First-principles data

| Compound | Case | Method | Result |
|---|---|---|---|
| 6-atom zinc cluster on the (111) surface of copper | lowest flat-lying form | r2SCAN+rVV10 | minimum intra-cluster Zn-Zn bond length 2.56 angstrom; minimum distance to surface Cu atoms 2.42 angstrom; total Bader charge of the cluster 0.60 e; cluster net spin magnetic moment from Hirshfeld analysis 0.0 μ_B; cluster–substrate binding energy excluding the relaxation of the detached cluster (positive = bound) 8.48 eV |
| a 3-atom Zn cluster on bare MgO(100) | lowest flat-lying form | r2SCAN+rVV10 | minimum intra-cluster Zn-Zn bond length 2.62 angstrom; minimum distance to surface O atoms 2.31 angstrom; total Bader charge of the cluster -0.11 e; cluster net spin magnetic moment from Hirshfeld analysis 0.0 μ_B; cluster–substrate binding energy excluding the relaxation of the detached cluster (positive = bound) 1.00 eV |